First-principles data

amorphous SiO2 with 2.1 OSiMe3/nm² and 2.1 OH/nm², band of the O-H stretch of hydrogen-bonded OH bonded to Si (one mode per cell), 1.5 nm² cell
functional: DFT-PBEsol
remark: not checked against measurements; one small patch, and a learned potential made the glass; rough, from few k-points
infrared intensity (per cell, summed over both in-plane directions): 2100 km/mol

β-Si3N4(0001) functionalized with NH2 at 6.0/nm² and NH at 6.0/nm², band of the antisymmetric deformation of CH3 bonded to N (8 modes per cell) at the reacting site after the step N-H* + HfCp(NMe2)3 → N-Hf(C5H5)(NMe2)2* + HNMe2, 1.5 nm² cell
functional: rev-vdW-DF2
remark: not checked against measurements; the product may have lower forms
infrared intensity (per cell, field normal to the surface): 21 km/mol

bare p(2x2) Si(100) slab with buckled Si–Si dimers, band of the Hf-Cl stretch of Cl bonded to Hf (mixed with the motion of the slab's own bonds; the lower in wavenumber of 2 such; one mode per cell) at the reacting site after the step HfCl4 → HfCl3* + Cl*, 1.2 nm² cell
functional: DFT-PBEsol
remark: not checked against measurements; the product may have lower forms; less sure, as it couples to atoms that were held; rough, from few k-points
infrared intensity (per cell, summed over both in-plane directions): 110 km/mol

hydroxylated monoclinic HfO2(-111), with 2.3 terminal OH and 2.3 bridging OH per nm², band of the O-H stretch of hydrogen-bonded OH bonded to two Hf (2 modes per cell) at the reacting site before the step O-H* + HfBr4 → O-HfBr3* + HBr, 1.3 nm² cell
functional: rev-vdW-DF2
remark: not checked against measurements
infrared intensity (per cell, field normal to the surface): 74 km/mol

clean AlN(10-10), band of the bend of NH bonded to Al and N (one mode per cell) at the reacting site after the step N2H4(g) → N2H3* + H* (at two bonded surface atoms (bare Al and bare N)), 1.2 nm² cell
functional: rev-vdW-DF2
remark: not checked against measurements; the product may have lower forms
infrared intensity (per cell, field normal to the surface): 1.7 km/mol

clean, 2×1-reconstructed (001) face of germanium, band of the Si-H stretch of SiH3 bonded to Si (the lower in wavenumber of 2 such; one mode per cell) at the reacting site after the step Si2H6(g) → Si2H5* + H* (at neighbouring atoms of two dimers in one row (bare Ge and bare Ge)), 2.6 nm² cell
functional: rev-vdW-DF2
remark: not checked against measurements; the product may have lower forms
infrared intensity (per cell, field normal to the surface): 12 km/mol

adsorbate-free (0001) surface of the α polymorph of Al2O3, band of the antisymmetric N-C stretch of CH3 bonded to N (mixed with the skeletal bend at Al bonded to N and three O; one mode per cell) at the reacting site after the step SiMe3(NMe2) → SiMe3* + NMe2*, 1.4 nm² cell
functional: r²SCAN+rVV10
remark: not checked against measurements; the product may have lower forms
infrared intensity (per cell, field normal to the surface): 0.0 km/mol

amorphous Si2N2O with surface NH2 (1.7 nm⁻²), OH (3.4 nm⁻²) and NH (3.4 nm⁻²), band of the O-H stretch of hydrogen-bonded OH bonded to Si (the higher in wavenumber of 2 such; one mode per cell), 1.2 nm² cell
functional: DFT-PBEsol
remark: not checked against measurements; one small patch, and a learned potential made the glass
infrared intensity (per cell, field normal to the surface): 4.2 km/mol

amorphous Ta2O5 with 4.7 OH per nm², band of the bend of OH bonded to two Ta (the higher in wavenumber of 2 such; one mode per cell), 1.3 nm² cell
functional: r²SCAN+rVV10
remark: not checked against measurements; one small patch, and a learned potential made the glass
infrared intensity (per cell, field normal to the surface): 6.1 km/mol

hydroxylated wurtzite ZnO(0001), with 5.6 bridging OH per nm², band of the symmetric Si-C stretch of CH3 bonded to Si (one mode per cell) at the reacting site after the step O-H* + SiMe3(NMe2) → O-SiMe3* + HNMe2, 1.1 nm² cell
functional: DFT-PBEsol
remark: not checked against measurements; the slab has an unscreened polarization field; the product may have lower forms
infrared intensity (per cell, field normal to the surface): 0.0 km/mol

clean Si0.75Ge0.25(001)-2×1, band of the Si-H stretch of SiH3 bonded to Si (one mode per cell) at the reacting site after the step SiH4(g) → SiH3* + H* (at the two atoms of one dimer (bare Si and bare Si)), 2.4 nm² cell
functional: r²SCAN+rVV10
remark: not checked against measurements; this method's intensities are noisy on Si and Ge, and weak ones by twofold or more; the product may have lower forms
infrared intensity (per cell, field normal to the surface): 25 km/mol

bare Ru(0001), band of the rock of CH3 bonded to N (the 3rd highest in wavenumber of 3 such; 2 modes per cell) at the reacting site before the step NMe2* + H* → HNMe2 (earlier: HNMe2 dissociates at a bond to H), 1.0 nm² cell
functional: r²SCAN+rVV10
remark: not checked against measurements
infrared intensity (per cell, field normal to the surface): 0.1 km/mol